Q: What does optB86b-vdW give for the (001) surface plane of C54 RuAl2 (4.4 Å thick layer)?
A: The electron work function is 4.67 eV.

Q: What does HSE06 give for Ga-site B in wurtzite GaAs (space group P6_3mc, no. 186) (substitution level 1/18)?
A: The computed maximum gap around the Fermi energy is 1.257 eV and the computed energy separation between the highest filled and lowest empty states is 1.257 eV.
In the lab, undoped GaAs (sphalerite, F-43m) shows a band gap of 1.42 eV (298 K).

Q: What does rMS-RPBEl give for the (10-10) surface plane of Y3NiCu2Al3 (space group P-62m, no. 189) (18.0 Å thick layer)?
A: The DOS within ~0.2 eV of EF is 0.801 states/eV per atom.

Q: What does PET-OMat-S (machine-learned potential) give for the (110) surface plane of Sc5PtIn4 (space group P4/mmm, no. 123) (9.2 Å thick layer)?
A: The surface energy σ is 0.98 J/m^2.

Task: estimate the LDA result for the neutral La vacancy in La2Ni4AlP3 (space group P-4m2, no. 115) (relative to the pure elements, supercell of 30 atoms) (remark: doubtful: it includes the strain energy of another functional's geometry).
Answer: formation enthalpy 4.95 eV

Task: estimate the LDA result for the neutral S vacancy in Na2Nb2Se3S (space group P3m1, no. 156) (relative to the pure elements, supercell of 32 atoms) (remark: doubtful: it includes the strain energy of another functional's geometry).
Answer: formation enthalpy 4.46 eV

Q: What does GW (G0W0@r2SCAN) give for Zn4SSeTe2 (space group R3m, no. 160)?
A: The computed maximum gap around the Fermi energy is 1.452 eV and the computed energy separation between the highest filled and lowest empty states is 1.452 eV.

Task: estimate the PET-OMat-S (machine-learned potential) result for the neutral Au vacancy in CaAu (space group Cmcm, no. 63) (24-site supercell, μ_Au at the Au-rich limit).
Answer: formation enthalpy 1.50 eV

Q: What does r2SCAN give for Ag-site Bi in PtAg3 (space group Pm-3m, no. 221) (substitution level 1/24)?
A: The energy of substitution is 0.00 eV.

Q: What does LDA give for the (11-20) surface plane of Cr2InCl6 (space group P-31m, no. 162) (12.4 Å thick layer) (remark: doubtful: it includes the strain energy of another functional's geometry)?
A: The surface energy σ is 0.30 J/m^2.

Q: What does HSE06 give for Sc4B7C (space group Cmmm) (close pair) (remark: doubtful: it includes the strain energy of another functional's geometry)?
A: The pairwise interaction energy ΔE_int (positive = repulsive) is 0.672 eV.

Task: estimate the r2SCAN+rVV10 result for a 2D sheet of beta-InSe (number of layers: 1).
Answer: harmonic average of the effective mass of holes over crystal directions 4.097 m_e